Compound, Case, Functional, Remark, Total electron-impact ionization cross section at 8 eV [Å²], Total electron-impact ionization cross section at 10 eV [Å²], Total electron-impact ionization cross section at 12 eV [Å²], Total electron-impact ionization cross section at 15 eV [Å²], Total electron-impact ionization cross section at 20 eV [Å²], Total electron-impact ionization cross section at 30 eV [Å²]
gaseous NiCp, name: (cyclopentadienyl)nickel, binary-encounter-Bethe (BEB) theory on Hartree-Fock orbitals with an ωB97M-V threshold, not checked against measurements; Hartree-Fock's electronic state may differ from DFT's, 0.182, 0.957, 1.74, 3.05, 5.66, 9.66
gaseous VMe2, name: dimethylvanadium, binary-encounter-Bethe (BEB) theory on Hartree-Fock orbitals with an ωB97M-V threshold, not checked against measurements; Hartree-Fock's electronic state may differ from DFT's, 0.0604, 0.389, 0.995, 2.28, 4.75, 7.87
gaseous Ti(NH2)(NMe2), name: amido(dimethylamido)titanium, binary-encounter-Bethe (BEB) theory on Hartree-Fock orbitals with an ωB97M-V threshold, not checked against measurements; Hartree-Fock's electronic state may differ from DFT's; a structure keeps a stray imaginary mode, 0.334, 0.807, 1.63, 3.09, 6.07, 10.3
gaseous Ru(iPrCp), name: (isopropylcyclopentadienyl)ruthenium, binary-encounter-Bethe (BEB) theory on Hartree-Fock orbitals with an ωB97M-V threshold, not checked against measurements; Hartree-Fock's electronic state may differ from DFT's, 0.546, 1.49, 2.92, 5.55, 10.8, 18.3
gaseous SiH2(NMe2), name: (dimethylamido)dihydridosilicon, binary-encounter-Bethe (BEB) theory on Hartree-Fock orbitals with an ωB97M-V threshold, not checked against measurements, 0.188, 0.574, 1.05, 2.11, 4.61, 8.36
gaseous AlH2(OH2), name: aquadihydridoaluminium, binary-encounter-Bethe (BEB) theory on Hartree-Fock orbitals with an ωB97M-V threshold, not checked against measurements, 0.490, 1.10, 1.75, 2.86, 4.34, 6.11
gaseous TaHF, name: fluorohydridotantalum, binary-encounter-Bethe (BEB) theory on Hartree-Fock orbitals with an ωB97M-V threshold, not checked against measurements; Hartree-Fock's electronic state may differ from DFT's; a ground state's spin is unsure, 0.0199, 0.416, 0.993, 2.03, 3.44, 5.24
gaseous Rh(allyl)(CO)3, name: (allyl)tricarbonylrhodium, binary-encounter-Bethe (BEB) theory on Hartree-Fock orbitals with an ωB97M-V threshold, not checked against measurements; Hartree-Fock's electronic state may differ from DFT's, 0.00925, 0.375, 1.11, 2.59, 5.80, 12.0
gaseous Zr(NMe2)3, name: tris(dimethylamido)zirconium, binary-encounter-Bethe (BEB) theory on Hartree-Fock orbitals with an ωB97M-V threshold, not checked against measurements; Hartree-Fock's electronic state may differ from DFT's, 0.943, 1.83, 3.11, 5.59, 11.3, 19.8
gaseous TiCpH, name: (cyclopentadienyl)hydridotitanium, binary-encounter-Bethe (BEB) theory on Hartree-Fock orbitals with an ωB97M-V threshold, not checked against measurements; Hartree-Fock's electronic state may differ from DFT's, 0.195, 0.689, 1.86, 3.50, 6.56, 10.9
gaseous Sc(OH)2, name: dihydroxoscandium, binary-encounter-Bethe (BEB) theory on Hartree-Fock orbitals with an ωB97M-V threshold, not checked against measurements; Hartree-Fock's electronic state may differ from DFT's, 0.604, 1.14, 1.54, 2.32, 3.76, 5.68
gaseous RuCpEt(CO), name: carbonyl(cyclopentadienyl)(ethyl)ruthenium, binary-encounter-Bethe (BEB) theory on Hartree-Fock orbitals with an ωB97M-V threshold, not checked against measurements; Hartree-Fock's electronic state may differ from DFT's, 0.107, 0.689, 1.91, 3.99, 8.63, 16.0
gaseous RuCp(SiH3)(CO), name: carbonyl(cyclopentadienyl)(silyl)ruthenium, binary-encounter-Bethe (BEB) theory on Hartree-Fock orbitals with an ωB97M-V threshold, not checked against measurements; Hartree-Fock's electronic state may differ from DFT's, 0.0244, 0.579, 1.71, 3.94, 8.48, 15.5
gaseous Mg(NMe2), name: (dimethylamido)magnesium, binary-encounter-Bethe (BEB) theory on Hartree-Fock orbitals with an ωB97M-V threshold, not checked against measurements, 0.334, 1.29, 2.16, 3.54, 6.00, 9.15
gaseous Ir(MeCp)(C2H4)2, name: bis(ethylene)(methylcyclopentadienyl)iridium, binary-encounter-Bethe (BEB) theory on Hartree-Fock orbitals with an ωB97M-V threshold, not checked against measurements; Hartree-Fock's electronic state may differ from DFT's, 0.143, 0.825, 2.36, 5.35, 11.5, 20.8
gaseous GeI, name: iodogermylidyne radical, binary-encounter-Bethe (BEB) theory on Hartree-Fock orbitals with an ωB97M-V threshold, not checked against measurements, 0.175, 0.650, 1.93, 3.92, 6.34, 8.80
gaseous SrO, name: strontium monoxide, binary-encounter-Bethe (BEB) theory on Hartree-Fock orbitals with an ωB97M-V threshold, not checked against measurements, 1.13, 2.63, 3.88, 5.32, 6.88, 8.42
gaseous Mo(NtBu)2Cl, name: bis(tert-butylimido)chloromolybdenum, binary-encounter-Bethe (BEB) theory on Hartree-Fock orbitals with an ωB97M-V threshold, not checked against measurements; Hartree-Fock's electronic state may differ from DFT's, 0.0311, 0.441, 1.09, 3.60, 10.4, 20.6
gaseous Co(allyl)(CO)2, name: (allyl)dicarbonylcobalt, binary-encounter-Bethe (BEB) theory on Hartree-Fock orbitals with an ωB97M-V threshold, not checked against measurements; its ionization threshold is unsure; Hartree-Fock's electronic state may differ from DFT's, 0.301, 0.825, 1.35, 2.45, 4.92, 9.57
gaseous FeCpCl(CO)2, name: dicarbonylchloro(cyclopentadienyl)iron, binary-encounter-Bethe (BEB) theory on Hartree-Fock orbitals with an ωB97M-V threshold, not checked against measurements; Hartree-Fock's electronic state may differ from DFT's, 0.0222, 0.824, 1.91, 3.81, 7.42, 13.7
gaseous GeCp2, name: bis(cyclopentadienyl)germanium, binary-encounter-Bethe (BEB) theory on Hartree-Fock orbitals with an ωB97M-V threshold, not checked against measurements, 0.00209, 1.17, 3.14, 5.82, 11.0, 18.7
gaseous Co(iPr-amd), "name: (N,N'-diisopropylacetamidinato)cobalt", binary-encounter-Bethe (BEB) theory on Hartree-Fock orbitals with an ωB97M-V threshold, not checked against measurements; Hartree-Fock's electronic state may differ from DFT's, 0.677, 1.47, 2.26, 4.28, 9.51, 17.6
gaseous SrMe, name: methylstrontium, binary-encounter-Bethe (BEB) theory on Hartree-Fock orbitals with an ωB97M-V threshold, not checked against measurements, 2.44, 3.92, 5.03, 6.52, 8.18, 9.56
gaseous Ge(allyl)2, name: bis(allyl)germanium, binary-encounter-Bethe (BEB) theory on Hartree-Fock orbitals with an ωB97M-V threshold, not checked against measurements, 0.0260, 0.790, 2.05, 4.10, 7.99, 13.7